DFT (r2SCAN) gives the (11-3) YNb2O5N surface (space group P1, No. 1) (remark: may be polar) an E_surf of 1.23 J m⁻².
r2SCAN+rVV10 predicts that the (105) Y2ZrN surface (space group Immm, No. 71) has an E_surf of 1.41 J m⁻².